Q: What does DFT (PBEsol) give for a perovskite (SrTiO3)_8 cell with 1 O missing and Sc occupying 2 of the Ti positions (most stable arrangement identified, P1 cell fully relaxed at 0 GPa) (remark: not checked against measurements)?
A: The calculated band gap is 2.47 eV.

Task: estimate the HSE06 on r2SCAN geometries result for an In atom (bonded to 6 O; 3.18 Å from the defect) at an O vacancy holding two H (charge 0; as two H on metals; the missing O was bonded to 2 In and 1 Zn; nearest metals In at 2.0 Å, Zn at 2.1 Å, In at 2.1 Å, Zn at 3.6 Å and Zn at 3.6 Å) in amorphous InGaZnO4 of low density (5.53 g/cm³) (remark: such values missed their lab check, which had only other elements; a learned potential made the glass).
Answer: quadrupole coupling C_Q of ¹¹⁵In -170 MHz

Task: estimate the r2SCAN+rVV10//rev-vdW-DF2 result for CH3* dissociation to CH2* + H* at the (321) surface of molybdenum (remark: not checked against measurements).
Answer: reaction energy (each species adsorbed separately) -0.16 eV

Task: estimate the PBEsol ΔSCF on r2SCAN+rVV10 geometries result for a Si atom (bonded to 2 Cl, and to O of the surface) of intact adsorbed SiCl2 on SiO2(101) (α-cristobalite, single SiOH: 4.9 nm⁻²) (coverage = 0.61/nm2) (remark: not checked against measurements; at best metastable, as a reacted form is lower).
Answer: core-level Si 2p3/2 binding-energy shift (relative to Si bonded to 2 Cl in gaseous SiCl2) -1.43 eV

Task: estimate the HSE06 on r2SCAN+rVV10 geometries result for a substrate-free Hf0.5Zr0.5O2 film with a thickness of 3 cation layers, cut parallel to the (111) plane of the polar Pca21 crystal (c-axis polarization, plane-by-plane Hf/Zr alternation, top and bottom each with 4 × (2 F in place of one O) per 45 Å² cell) (remark: not checked against measurements; it may have no barrier to the lower form; only metastable; the k-mesh can miss a band edge).
Answer: electron affinity (from the bulk band edge, polarization's positive face) 4.35 eV and electron affinity (from the bulk band edge, polarization's negative face) 4.17 eV

Q: What does ωB97M-V//r2SCAN+rVV10 give for HfCl4 on Si(100)-(2×1) bearing an OH–H pair on every dimer in the same-side (non-alternating) arrangement along the row (molecular adsorption, coverage 0.85 nm⁻²) (remark: not checked against measurements)?
A: The adsorption energy (negative if bound) is -1.45 eV.

Q: What does DFT (PBEsol) give for Zn2Ca (space group P6_3/mmc) (r²SCAN geometry)?
A: The ballistic conductance per area (across the (0001) plane) is 0.481 ×10¹⁵ S/m², the ballistic conductance per area (across the (10-10) plane) is 0.488 ×10¹⁵ S/m², the ballistic conductance per area (across the (11-20) plane) is 0.511 ×10¹⁵ S/m² and the ballistic conductance per area (across the (10-11) plane) is 0.521 ×10¹⁵ S/m².

Q: What does rev-vdW-DF2//r2SCAN+rVV10 give for the reaction Hf(NMe2)4 → HfC8H24N4(H)* (in which the surface's O-H bond parts, with what it took from the surface in brackets; Hf(NMe2)4 = tetrakis(dimethylamido)hafnium) at a full inhibitor layer of trimethoxy(phenyl)silane (bound by SiPh(OMe)3 + H* → SiC8H11O2* + CH4O; 2.5 per nm²) on OH-terminated amorphous HfO2 (6.7 OH nm⁻²) (1.19 nm² of surface per supercell) (remark: not checked against measurements; a surface atom is drawn up, over an unknown barrier; an unconfirmed saddle; one patch of a glass that a learned potential made)?
A: The transition-state energy (relative to the separated reactants) is 0.93 eV, the activation barrier (from the adsorbed state) is 1.64 eV and the shift of the transition-state energy by the inhibitor (inhibited less uninhibited surface, each at its best site) is 2.81 eV.

Task: estimate the PBEsol + Landauer transport result for the asymmetric 40.5° grain boundary (5 -14 3)/(-5 -13 6) (Σ23) in CsCl-type RhAl (remark: the same calculation in r2SCAN missed its lab check on pure metals' clean boundaries; a form of nearly equal energy has another resistance; may not be converged).
Answer: specific resistance 3.44 fΩ m², mean electron reflection probability (incident from the (5 -14 3) grain) 61.2 %, mean electron reflection probability (incident from the (-5 -13 6) grain) 60.0 % and Landauer conductance per area 0.1761 ×10¹⁵ S/m²

Q: What does r2SCAN-D4/SMD//B3LYP-D4 give for the aqueous cleavage of the Ga-P bond of Ga(OH)2(H2O)-PH2 (a cluster model of GaP) by H3PO4 (3 further explicit waters, etchant at 1 mol/L, a path on which the metal first binds the new group) (remark: this method missed its lab check; includes the metal's uptake of water; the metal may hold too few waters)?
A: The Gibbs energy of the reactant complex relative to the separated reactants (25 °C) is -30.5 kJ/mol, the Gibbs energy of the first transition state relative to the separated reactants (Ga-O forms, 25 °C) is -4.4 kJ/mol, the Gibbs energy of the first intermediate relative to the separated reactants (with the bond whole and a new group other than water on the metal, 25 °C) is -49.4 kJ/mol, the Gibbs energy of the second transition state relative to the separated reactants (2 H transfers, 25 °C) is 6.5 kJ/mol, the Gibbs energy of the second intermediate relative to the separated reactants (with the bond whole and a new group other than water on the metal, 25 °C) is -28.6 kJ/mol and the Gibbs energy of the product complex relative to the separated reactants (25 °C) is -44.3 kJ/mol.

Q: What does DFT (r2SCAN) give for an aluminum vacancy in LuAl3 (space group Pm-3m)?
A: The relaxation volume (216-site supercell) is 0.4 Å³ and the distance from the vacant site to the nearest Al atom is 2.93 Å.

Task: estimate the ωB97M-V/SMD//B3LYP-D4 with 12 explicit outer waters result for [Co(S2O3)(H2O)5] dissolved in water (octahedral, quartet, ligand bound by 1 S; ligand, in any protonation state: thiosulfate).
Answer: total intrinsic atomic orbital charge on the outer waters 0.23 e